Simulation summary

SiI$_{3}$OCH$_{3}$ on Si-terminated NbSi$_{2}$(10$\bar{1}$2) by rev-vdW-DF2 -> minimum adsorbate–surface I–Nb distance 3.06 Å, C–H bond length in the adsorbate 1.10 Å, C–O bond length in the adsorbate 1.44 Å, O–Si bond length in the adsorbate 1.64 Å, longest intra-adsorbate Si-I bond length 2.55 Å